Simulation summary

hexagonal TmNi3Ga2 (P6/mmm) by DFT-r2SCAN => mean Bader basin volume V_Bader of Tm 15.3 Å3, mean Bader basin volume V_Bader of Ni 14.0 Å3, mean Bader basin volume V_Bader of Ga 14.5 Å3
tetragonal LaHfTiIr2 (I-4m2) by DFT-r2SCAN => R at λ = 450 nm 43 %, R at λ = 550 nm 47 %, R at λ = 633 nm 55 %, R at λ = 650 nm 56 %
cubic Co21B6Sb2 (Fm-3m) by DFT-r2SCAN => absorption cross section per particle volume (C_abs/V) for a small sphere immersed in water, 400 to 700 nm 14 μm²/μm³, absorption cross section per particle volume (C_abs/V) for a small sphere immersed in water, 700 to 1350 nm 4.7 μm²/μm³
orthorhombic CuMo3O10·H2O (Pnma) by DFT-HSE06 => calculated electronic band gap 3.56 eV